DFT results

formula	symmetry	system	theory	theoretical E_gap [eV]
orthorhombic O8SiZr3	Amm2	using the Zr3TiO8 cell parameters	GGA-PBEsol	3.21
rhombohedral Cd3PbSe4	R3m	-	optB88-vdW	0.81
rhombohedral ordered CdS0.5Se0.5	R-3m	-	WC	0.00
Sn2Ge2SSe3	Pm	at 3 GPa	LDA	0.22